Computed values

| compound | symmetry | system | theory | ⟨d_NN⟩ [Å] | mean Co-site bond distance (CN = 8) [Å] |
|---|---|---|---|---|---|
| CoAuSn8 | C222 | on the lattice of PdAuSn8 | r2SCAN meta-GGA | 2.725 | 2.706 |